DFT results

| formula | space group | theory | shear modulus [GPa] | Young's modulus [GPa] | expt. |
|---|---|---|---|---|---|
| K8FeSb7S16 | C2 | r²SCAN+rVV10 | 9 | 23 | - |
| Pd4Pb | R-3m | r2SCAN meta-GGA | 37 | 104 | - |
| ScHfZr3C4Sb | P63mc | r2SCAN meta-GGA | 110 | 272 | - |
| SrZn2(AsO4)2 | P21/c | r2SCAN meta-GGA | 21 | 56 | - |
| Ni3Ge2 | R-3m | r2SCAN meta-GGA | 74 | 192 | - |
| Ta2CN2H2 | R-3m | r²SCAN+D4 | 79 | 188 | - |
| LaBiAl2O6 | Cmc21 | r2SCAN meta-GGA | 108 | 266 | - |
| Nb8Si11As5 | Pmm2 | r2SCAN meta-GGA | 118 | 287 | - |
| Hf2Ru4SnSi | P4/mmm | r2SCAN meta-GGA | 124 | 314 | - |
| CuTh2Nb3O12 | C2/c | r2SCAN meta-GGA | 48 | 126 | - |
| BiIrSe | Pbca | r²SCAN+rVV10 | 72 | 183 | - |
| Ti8Ga5N4 | P-6m2 | GGA-PBEsol | 101 | 251 | - |
| iron monoboride | Pnma | GGA-PBEsol | 145 | 378 | Young's modulus = 343.23 GPa (293 K) |
| rock-salt erbium antimonide | - | r²SCAN+rVV10 | 44 | 109 | - |
| VCrB3 | Cmcm | r2SCAN meta-GGA | 225 | 523 | - |
| Hf4Pt4InSn3 | P-43m | r2SCAN meta-GGA | 56 | 150 | - |